{"formula": "ZnCd2O3", "sg": "Imm2", "case": "oxygen vacancy, site 2b at 0 0.5 0.72", "xc": "r2SCAN with HSE06 band edges", "remark": "further charges may be stable", "(+/2+) CTL above the VBM [eV]": 1.22, "(+/2+) CTL below the CBM [eV]": 0.04, "(0/+) CTL above the VBM [eV]": 1.25, "(0/+) CTL below the CBM [eV]": 0.01}
{"formula": "V2Te2O9", "sg": "P21/c", "case": "molybdenum on the vanadium site, site 4e at -0.0 0.25 0.04, in the growth that favours it most", "xc": "r2SCAN with HSE06 band edges", "remark": "further charges may be stable", "formation energy with the Fermi level at midgap [eV]": -0.59}
{"formula": "MoInMgF6", "sg": "P-31c", "xc": "r2SCAN + spin-orbit coupling", "orbital magnetic moment of molybdenum with spins along c [Bohr magnetons]": -0.075, "Mo orbital magnetic moment (spin quantization axis along [1 −1 0]) [Bohr magnetons]": -0.066}
{"formula": "Y4C2P", "sg": "Cmcm", "xc": "r²SCAN", "volume [Å³/atom]": 20}
{"formula": "SnAuMg6", "sg": "P4/mmm", "xc": "r²SCAN", "Vzz at the Au nucleus [×10²¹ V/m²]": -5.81, "EFG asymmetry parameter η at the Au site": 0.00, "absolute value of eQV_zz/h at the gold nucleus [MHz]": 76.8, "highest pure quadrupole resonance frequency of gold [MHz]": 38.4}
{"formula": "Na5MnI8", "sg": "Cmmm", "xc": "r2SCAN + spin-orbit coupling", "local orbital moment on Mn for spin quantisation along the a axis [Bohr magnetons]": 0.044}
{"formula": "Fe3Mn", "sg": "P63/mmc", "xc": "r2SCAN + spin-orbit coupling", "MAE per unit volume [MJ/m³]": 0.47, "MAE [meV per magnetic atom]": 0.036, "μ₀H_a [T]": 1.6, "κ (magnetic hardness)": 1.06, "theoretical maximum energy product [kJ/m³]": 106}
{"formula": "Hg3Eu", "sg": "P63/mmc", "xc": "r²SCAN", "absolute value of eQV_zz/h at the mercury nucleus [MHz]": 86.7, "highest pure quadrupole resonance frequency of mercury [MHz]": 43.4}
{"formula": "Zn2IrMn", "sg": "I4/mmm", "case": "193Ir Mössbauer spectroscopy", "xc": "r²SCAN", "Ir quadrupole splitting [mm/s]": 0.41, "Vzz at the Ir nucleus [×10²¹ V/m²]": 2.65, "EFG asymmetry parameter η at the Ir site": 0.00}
{"formula": "rhombohedral LaAlO3", "sg": "R-3c", "case": "Mg on Al's site next to Mg on Al's site", "xc": "PBE0", "remark": "the host may rearrange around Mg_Al–Mg_Al(+2); the host may rearrange around Mg_Al–Mg_Al(+1); a level of Mg_Al–Mg_Al may be missing", "(+/2+) CTL above the VBM [eV]": 0.55}
{"formula": "Al4AuPt3La2", "sg": "P-4m2", "case": "197Au Mössbauer spectroscopy", "xc": "r²SCAN", "Au quadrupole splitting [mm/s]": 0.21, "Vzz at the Au nucleus [×10²¹ V/m²]": 1.93, "EFG asymmetry parameter η at the Au site": 0.00}
{"formula": "IrCo2Nb", "sg": "Cmcm", "xc": "r2SCAN + spin-orbit coupling", "MAE per unit volume [MJ/m³]": 0.54, "MAE [meV per magnetic atom]": 0.089}
{"formula": "amorphous Cu68Ti24N8", "xc": "r²SCAN", "remark": "a learned potential made the glass; the density missed its lab check", "Young's modulus [GPa]": 94.926, "mean coordination by solid-angle shells": 11.507, "mean bond length by solid-angle shells [Å]": 2.596}
{"formula": "SrIrIn2Ga2", "sg": "Pmma", "xc": "r²SCAN", "Vzz at the Ir nucleus [×10²¹ V/m²]": 3.34, "EFG asymmetry parameter η at the Ir site": 0.00}
{"formula": "half-Heusler TiPtGe", "sg": "F-43m", "xc": "HSE06 + spin-orbit coupling", "intrinsic carrier concentration at 900 K [per cm³]": 4e+16}
{"formula": "Al2AuTi3", "sg": "Cmmm", "case": "197Au Mössbauer spectroscopy", "xc": "r²SCAN", "Au quadrupole splitting [mm/s]": -2.99, "Vzz at the Au nucleus [×10²¹ V/m²]": -28.1, "EFG asymmetry parameter η at the Au site": 0.08}
{"formula": "ZnIr2Ti3", "sg": "P-3m1", "xc": "r²SCAN", "Vzz at the Ir nucleus [×10²¹ V/m²]": 8.02, "EFG asymmetry parameter η at the Ir site": 0.00, "absolute value of eQV_zz/h at the iridium nucleus [MHz]": 158, "highest pure quadrupole resonance frequency of iridium [MHz]": 79.2}
{"formula": "Ca4GeN4", "sg": "P21/c", "case": "nickel on the germanium site, in the growth that favours it most", "xc": "r2SCAN with HSE06 band edges", "formation energy (charge +2, Fermi level at VBM) [eV]": 0.45}
{"formula": "AmCa4N5", "sg": "I4/m", "xc": "HSE", "calculated VBM–CBM gap [eV]": 0.5}
{"formula": "Ta2WFe", "sg": "Fm-3m", "xc": "r²SCAN", "Weiss constant θ [K]": 390}
{"formula": "Pd6NiMn2", "sg": "Fmmm", "xc": "r2SCAN + spin-orbit coupling", "local orbital moment on Mn for spin quantisation along the a axis [Bohr magnetons]": 0.016, "μ_orb of Mn (spins ∥ b) [Bohr magnetons]": 0.015}
{"formula": "CrLaN3", "sg": "C2/c", "xc": "GW (G0W0@r2SCAN)", "calculated minimum vertical gap between the valence and conduction bands [eV]": 2.17, "calculated band gap including spin-orbit coupling [eV]": 2.12, "calculated minimum direct band gap with spin-orbit coupling [eV]": 2.17}
{"formula": "HgFrF5", "sg": "Imma", "xc": "r²SCAN", "Vzz at the Hg nucleus [×10²¹ V/m²]": -29.8, "EFG asymmetry parameter η at the Hg site": 0.05, "absolute value of eQV_zz/h at the mercury nucleus [MHz]": 279, "highest pure quadrupole resonance frequency of mercury [MHz]": 140}
{"formula": "Ge3SeS2", "sg": "P21/m", "case": "electrons", "xc": "r2SCAN + spin-orbit coupling", "remark": "The undoped crystal's own electrons and holes change the coefficient by 10 μV/K or more up to 10¹⁹ per cm³ at 900 K, and the second set's often at heavier doping and lower temperature too. Those values hang on the gap, and on giving electrons and holes the same relaxation time. r2SCAN usually makes a gap too narrow. HSE06 gives these bands a gap of 0.88 eV", "(PF/τ)_max (900 K) [×10¹⁰ W/(m K² s)]": 100}
{"formula": "anti-K2NiF4-type Bi2Ba4O", "case": "conduction electrons", "xc": "r2SCAN + spin-orbit coupling", "remark": "The undoped crystal's own electrons and holes change the coefficient by 10 μV/K or more up to 10¹⁸ per cm³ at 600 K and up to 10¹⁹ at 900 K, and the second set's often at heavier doping and lower temperature too. Those values hang on the gap, and on giving electrons and holes the same relaxation time. r2SCAN usually makes a gap too narrow. HSE06 gives these bands a gap of 0.48 eV", "(PF/τ)_max (600 K) [×10¹⁰ W/(m K² s)]": 16, "(PF/τ)_max (900 K) [×10¹⁰ W/(m K² s)]": 30}
{"formula": "RbK2U2S7", "sg": "Cmcm", "xc": "r2SCAN+rVV10", "magnetic moment [Bohr magnetons per atom]": 0.1}
{"formula": "V2GdRb3O8", "sg": "P-3m1", "xc": "r2SCAN + spin-orbit coupling", "orbital magnetic moment of gadolinium with spins along c [Bohr magnetons]": 0.016, "local orbital moment on Gd for spin quantisation along the a axis [Bohr magnetons]": 0.016}
{"formula": "Al5Ir2Sr", "sg": "Immm", "xc": "r²SCAN", "absolute value of eQV_zz/h at the iridium nucleus [MHz]": 79.4, "highest pure quadrupole resonance frequency of iridium [MHz]": 42.5}
{"formula": "Ga7PtLa2", "sg": "P4mm", "xc": "r²SCAN", "Vzz at the Pt nucleus [×10²¹ V/m²]": -0.92, "EFG asymmetry parameter η at the Pt site": 0.00}
{"formula": "Sn3AuPt4La2", "sg": "P-4m2", "xc": "r²SCAN", "Vzz at the Au nucleus [×10²¹ V/m²]": 12.0, "EFG asymmetry parameter η at the Au site": 0.00}
{"formula": "RbLi2Ga2B3O9", "sg": "P2/c", "case": "at 600 K", "xc": "r²SCAN", "phonon frequency below which 50% of the heat is carried for a grain size of 100 nm [cm⁻¹]": 77}
{"formula": "Al2BaGe2O8", "sg": "C2/c", "case": "gallium on the germanium site, site 8f at 0.14 0.07 0.89, in the growth that favours it most", "xc": "r2SCAN with HSE06 band edges", "formation energy (charge 0, Fermi level at VBM) [eV]": 1.80}